pristine Co(0001), ordered monolayer of the carboxylic acid C12H24O2 (R-COOH → RCOO* + ½ H2, R = undecyl), packing density 5.44 molecules/nm², 2 per supercell
functional: rev-vdW-DF2
remark: not checked against measurements
reaction energy per molecule (from the uncoated surface and the gas, negative if favourable): -1.85 eV
reaction energy per area (from the uncoated surface and the gas, negative if favourable): -10.0 eV/nm²
work function of the uncoated surface: 5.23 eV

zinc blende boron monophosphide, C$_\text{B}$ center, charge state +1
functional: r²SCAN
on-site force constant of C (in any direction): 19.1 eV/Å²

dissociative attachment process e + GeCl$_2$Br$_2$ → Br⁻ + GeCl$_2$Br in the gas phase
functional: ωB97M-V//ωB97X-D3(BJ)
remark: not checked against measurements
thermochemical threshold energy at 0 K: -0.18 eV

Cl substituting for Ti at the metastable form of the coincidence interface of C54 TiSi2(001) with N-terminated TiN(111), 1 solute atom/1.38 nm², supercell matching 7:19 surface cells, rotation θ = 4.2°, ε(TiN) = -3.1%, -3.6%, with a < b < c
functional: PBEsol
remark: the same calculation in r2SCAN missed its lab check; an idealized interface, with no sites tried inside the TiN; the clean interface may be only metastable; the fracture surfaces are metastable; the conductor would break within itself first
Rice-Wang change in the work of separation per solute atom (negative if embrittling) (solute on the TiSi2 fracture surface): -5.21 eV

tetragonal (P42/nmc) ZrO2 with La on 6.25% of the cation sites and W on 3.12% of the cation sites, stress-free, one quasi-random Zr29La2WO64 cell
functional: LDA
remark: not checked against measurements
shortest edge of the pseudocubic cell: 5.073 Å
middle edge of the pseudocubic cell: 5.073 Å
longest edge of the pseudocubic cell: 5.142 Å

Mg in place of Al paired with O in place of N at the 180° domain wall on (10-10) in wurtzite AlN, the zigzag inversion boundary IDB*, charge 0, defect at (0.333, 0.667, 0) and (-0.333, 0.333, 0) of the non-polar parent's cell, one defect per 93 Å² of wall, wall moving held flat
functional: LDA on r2SCAN+rVV10 geometries
remark: not checked against measurements
highest overall climb for the wall to pass the defect (easier direction): 3.186 eV
highest overall climb for the wall to pass the defect (harder direction): 3.188 eV
barrier for the same area of wall without the defect: 2.976 eV

amorphous oxide of Ga and Zn in the atomic ratio 1:1, O vacancy (charge +1; the missing O was bonded to 2 Ga and 1 Zn; nearest metals Ga at 1.9 Å, Ga at 1.9 Å, Ga at 3.5 Å, Ga at 3.6 Å and Zn at 3.6 Å)
functional: HSE06 on r2SCAN geometries
remark: not checked against measurements; a learned potential made the glass; the structure isn't a minimum in HSE06; this form is never the stable one in HSE06
standard deviation of the whole ESR pattern from In, Ga and H hyperfine splittings: 66.3 mT
standard deviation of the whole ESR pattern from In, Ga and H hyperfine splittings (without the nucleus that adds most): 22.4 mT
participation ratio of the spin (as a share of a cell of about 160 atoms): 0.039

c-ZrO$_2$ (111) slab in vacuum (Fm-3m, 5 cation layers), at +1.5% biaxial strain, bare, held to its symmetry
functional: r2SCAN+rVV10
remark: not checked against measurements; keeps its phase only while its symmetry is held
spacing between cation layers 1 and 2 (counted from the surface, mean of both faces): 2.836 Å
spacing between cation layers 2 and 3 (counted from the surface, mean of both faces): 2.896 Å

4H-carborundum [P6$_3$mc, hexagonal], C$_\text{i}$ center, 4H polytype, charge -1, spin 1/2, about Cs symmetry, nucleus: C with 1 C at 1.43 Å and 3 Si at 1.78 to 2.03 Å, part of the defect, 1.43 Å from the atom with the most spin
functional: r2SCAN on HSE06 geometries
net spin on the atom (in its Voronoi cell): 0.086 electrons

a single Mn adatom on graphene
functional: r2SCAN+rVV10 in VASP
remark: this method missed its lab check on barriers
hopping diffusion barrier in the easiest direction: 0.126 eV

reaction AlCpI* → AlI* + (Cp)* on Al/Ni-terminated NiAl(110)
functional: rev-vdW-DF2
remark: this method missed its lab check; the saddle has no imaginary mode on a rigid slab
activation barrier from the adsorbed reactant: 0.63 eV

N2H4 adsorbed on W(110)
functional: rev-vdW-DF2
zero-point energy change on adsorption: 0.08 eV
net Bader charge on the adsorbate: 0.05 e
work function change on adsorption (one adsorbate per 1.14 nm²): -1.16 eV
highest harmonic wavenumber of the adsorbate: 3334 cm-1

diamond cubic elemental silicon [Fd-3m, cubic], B$_\text{Si}$-N$_\text{Si}$ complex, charge -1, spin 1/2, about C3v symmetry, nucleus: Si with 4 Si at 2.35 to 2.36 Å, 8.13 Å from the atom with the most spin, mean of 3 alike
functional: HSE06
remark: sensitive to the k-mesh; rough, as it's sensitive to the k-mesh; the isotropic part lacks core polarization
isotropic ²⁹Si hyperfine coupling a: -4.75 MHz
axial ²⁹Si hyperfine coupling b (A∥ = a + 2b): -0.23 MHz

wurtzite zinc monoxide, In$_\text{Zn}$-V$_\text{O}$ complex, charge +1, atom: Zn with 3 O at 1.94 to 1.96 Å, 2.0 Å from the defect
functional: r2SCAN ΔSCF
remark: such values missed their lab check, which had only other elements
core-level Zn 2p binding-energy shift (relative to the perfect crystal): 0.89 eV
initial-state part of the Zn 2p shift (relative to the perfect crystal): 1.41 eV
final-state (screening) part of the Zn 2p shift (relative to the perfect crystal): -0.52 eV

MnP-type rhodium monosilicide
functional: RPBE//rev-vdW-DF2
harmonic enthalpy of formation at 298 K: -0.794 eV/atom

intermetallic Ca$_5$Pb$_3$ [P6$_3$/mcm, hexagonal], r2SCAN lattice parameters and atomic positions
functional: PBEsol + Boltzmann transport with a constant mean free path
remark: not checked against measurements
transverse orbital magnetoresistance Δρ/ρ (averaged over three axes, with field times mean free path at 100 T nm): 3.1 %
transverse orbital magnetoresistance Δρ/ρ (averaged over three axes, with field times mean free path at 1000 T nm): 65 %
longitudinal orbital magnetoresistance Δρ/ρ (averaged over three axes, with field times mean free path at 100 T nm): 1.3 %
longitudinal orbital magnetoresistance Δρ/ρ (averaged over three axes, with field times mean free path at 1000 T nm): 16 %